Simulation summary

DFT (r2SCAN) run on TiSi (Pnma), interstitial Br, Br takes a site of Si and pushes that atom out, under 1 bar each of HBr and H2, if no compound forms (remark: not checked against measurements; the lowest interstitial has a host atom off its site, which may take a high barrier to reach; in the undisturbed crystal it would dissolve less, bind to vacancies more strongly and perhaps move faster; the small cell strains the interstitial, raising its energy) finished: log₁₀ solubility of Br (Br/host atomic ratio) at 100 °C = -101.5, log₁₀ solubility of Br (Br/host atomic ratio) at 400 °C = -58.6, log₁₀ solubility of Br (Br/host atomic ratio) at 800 °C = -38.6
RPBE on rescaled r2SCAN geometries run on cubic AlNi₃ (Pm3̄m), interstitial bromine atom, p(Br₂) = 1 bar, compound formation neglected (remark: not checked against measurements; run without spin, though r2SCAN would give the crystal moments; the small cell strains the interstitial, raising its energy) finished: log₁₀ solubility of Br (Br/host atomic ratio) at 100 °C = -80.3, log₁₀ solubility of Br (Br/host atomic ratio) at 400 °C = -46.8, log₁₀ solubility of Br (Br/host atomic ratio) at 800 °C = -31.2
RPBE run on cubic Co (Fm3̄m), interstitial bromine atom, FM, p_HBr = p_H₂ = 1 bar, compound phases excluded (remark: not checked against measurements; the small cell strains the interstitial, raising its energy) finished: log₁₀ solubility of Br (Br/host atomic ratio) at 100 °C = -93.9, log₁₀ solubility of Br (Br/host atomic ratio) at 400 °C = -53.8, log₁₀ solubility of Br (Br/host atomic ratio) at 800 °C = -35.0
r2SCAN+rVV10 on rescaled r2SCAN geometries run on cubic Al₂Pt (Fm3̄m), interstitial bromine atom, host Pt forced off its site and replaced there by Br, exposed to 1 bar HBr + 1 bar H₂, compound formation suppressed (remark: not checked against measurements; the lowest interstitial has a host atom off its site, which may take a high barrier to reach; in the undisturbed crystal it would dissolve less, bind to vacancies much more strongly and perhaps move faster) finished: log₁₀ solubility of Br (Br/host atomic ratio) at 100 °C = -24.0, log₁₀ solubility of Br (Br/host atomic ratio) at 400 °C = -15.2, log₁₀ solubility of Br (Br/host atomic ratio) at 800 °C = -11.0
RPBE on rescaled r2SCAN geometries run on cubic AlRh (Pm3̄m), interstitial bromine atom, HBr and H₂ partial pressures of 1 bar each, compound formation neglected (remark: not checked against measurements; the small cell strains the interstitial, raising its energy) finished: log₁₀ solubility of Br (Br/host atomic ratio) at 100 °C = -130.7, log₁₀ solubility of Br (Br/host atomic ratio) at 400 °C = -74.6, log₁₀ solubility of Br (Br/host atomic ratio) at 800 °C = -48.5